First-principles data

* cubic potassium cadmium trifluoride (Pm-3m, no. 221): GW (G₀W₀@PBE) calculated E_gap 6.10 eV
* trigonal ordered SnS1.5Se0.5 (P-3m1, no. 164): DFT (PBE) calculated E_gap 0.00 eV
* GeSiO4 (P321): HSE06@PBE calculated E_gap 5.52 eV
* Ge3Si3N8 (P-6), +2% biaxial strain in the (0001) plane, other dimensions held: HSE06@PBE calculated E_gap 4.22 eV
* Mg3Zn5S7Se (P3m1): r2SCAN meta-GGA calculated E_gap 2.35 eV
* WGeSi (I4mm): RPBE+SOC calculated E_gap 0.00 eV
* rhombohedral Sr2OSe (R-3m, no. 166), fixed Sr2OTe cell: DFT (PBE) calculated E_gap 1.73 eV
* In2TeS (P21/m): HSEsol calculated E_gap 0.78 eV